Calculated properties

FrSeO2Cl [P21/m] / HSE06 hybrid DFT / computed bandgap: 3.12 eV
BiLa4Se2Si [P2/m, monoclinic] / r2SCAN+rVV10 / Bader volume averaged over La sites: 24.1 Å³ / Bader volume averaged over Si sites: 37.6 Å³ / Bader volume averaged over Bi sites: 43.0 Å³ / Bader volume averaged over Se sites: 35.2 Å³
K2Tl2P2S6 [C2/m] / r2SCAN+rVV10 / computed bandgap: 2.66 eV
Hf2PSn [R3m, rhombohedral] / r2SCAN meta-GGA / electric field gradient (EFG) Vzz at tin nuclei: -22.8 ×10²¹ V/m² / electric field gradient asymmetry η at the tin nucleus: 0.00 / electric field gradient (EFG) Vzz at phosphorus nuclei: 0.44 ×10²¹ V/m² / electric field gradient asymmetry η at the phosphorus nucleus: 0.00
BaPt2In [R-3m] / r2SCAN meta-GGA / average Ba Bader charge: 1.34 e / average Pt Bader charge: -0.98 e / average In Bader charge: 0.62 e
As2P3Sc6Te [C2/m, monoclinic] / r2SCAN meta-GGA / n(Sc 3d) per atom summed over filled states: 1.8 / n(As 4s) per atom summed over filled states: 1.6 / EF-referenced center of mass of the occupied As 4s partial DOS: -10.95 eV / n(As 4p) per atom summed over filled states: 4.1 / EF-referenced center of mass of the occupied As 4p partial DOS: -2.83 eV / n(P 3p) per atom summed over filled states: 4.1
Mg3Ag8 [C2/m] / r2SCAN meta-GGA / wavelength of the reflectance dip: 430 nm / reflectance R(λ_dip): 55 %
Li3S6Sc2Ti [C2/m, monoclinic] / r2SCAN meta-GGA / n-type DOS effective mass: 1.8 m_e / Nc at room temperature: 5.9e+19 cm⁻³ / gap to the next-higher conduction band in the same spin channel: 0.15 eV / effective hole mass: 3.5 m_e / hole density-of-states effective mass: 9.9 m_e / effective valence band density of states (300 K): 7.8e+20 cm⁻³
Br4Cl2ReTl2 [C2/m, monoclinic] / HSE06 hybrid DFT / computed bandgap: 2.38 eV
Au5Cu2Zn2 [C2/m, monoclinic] / r2SCAN meta-GGA / Bader volume averaged over Cu sites: 11.2 Å³ / Bader volume averaged over Au sites: 19.8 Å³ / Bader volume averaged over Zn sites: 10.8 Å³
SrLa2Pt2 [P4/mbm] / r2SCAN meta-GGA / Bader volume averaged over Sr sites: 24.0 Å³ / Bader volume averaged over La sites: 24.4 Å³ / Bader volume averaged over Pt sites: 32.9 Å³
Mg2Ni3Ga [P63/mmc] / r2SCAN meta-GGA / n(Ni 3d) per atom summed over filled states: 9.0 / EF-referenced center of mass of the occupied Ni 3d partial DOS: -1.77 eV / n(Ga 4s) per atom summed over filled states: 1.5 / EF-referenced center of mass of the occupied Ga 4s partial DOS: -7.12 eV / n(Ga 4p) per atom summed over filled states: 2.9 / EF-referenced center of mass of the occupied Ga 4p partial DOS: -3.72 eV